Computed values

[DFT-r2SCAN] MgBeSi2P4 (I-4): band center of the strongest IR absorption = 496 1/cm, intensity of the strongest IR band = 2093 km/mol, summed IR intensity ΣI_IR = 3581 km/mol, ωLO,max = 543 1/cm